t-Hf$_{0.75}$Zr$_{0.25}$O$_{2}$:Mg (P42/nmc) with 3.12% Mg on the cation sublattice and 1.56% charge-compensating V_O on the O sublattice (no applied stress, one SQS realization with cell contents Hf$_{23}$Zr$_{8}$MgO$_{63}$) was studied in HSE06 on r²SCAN+rVV10 geometries (remark: not checked against measurements), where its shift of the highest occupied level from its position in the polar Pca2_1 phase, using anion alignment equals -0.11 eV and its anion-aligned conduction band edge, with the polar Pca21 phase's conduction band edge as zero equals 0.56 eV. Within HSE06 on r²SCAN+rVV10 geometries, P21/c monoclinic ZrO$_{2}$ with cation-site Al (6.25%) and anion-site Cl (3.12%) (no applied stress, one SQS realization with cell contents Zr$_{30}$Al$_{2}$O$_{62}$Cl$_{2}$) (remark: not checked against measurements) is found to have a shift of the highest occupied level from its position in the polar Pca2_1 phase, using anion alignment of -0.08 eV and an anion-aligned conduction band edge, with the polar Pca21 phase's conduction band edge as zero of -0.13 eV. antipolar orthorhombic Pbca ZrO$_{2}$ with cation fractions of 6.25% strontium and 6.25% molybdenum (no applied stress, one SQS realization with cell contents Zr$_{28}$Sr$_{2}$Mo$_{2}$O$_{64}$) was studied in HSE06 on r²SCAN+rVV10 geometries (remark: not checked against measurements), where its shift of the highest occupied level from its position in the polar Pca2_1 phase, using anion alignment equals 0.03 eV and its anion-aligned conduction band edge, with the polar Pca21 phase's conduction band edge as zero equals -0.16 eV.